Computed values

Within revTPSS, Sn in Ia-3 is found to have a density of states N(E) averaged over approximately EF ± 0.2 eV of 0.256 states/eV per atom.
Within r²SCAN, SnMoSe4 in P2/m is found to have a density of states N(E) averaged over approximately EF ± 0.2 eV of 0.514 states/eV per atom.